Calculated properties

At the r²SCAN level, YPd5Te (P4/mmm) shows an a-axis lattice constant of 4.179 angstrom and a cell parameter along the c axis of 7.345 angstrom.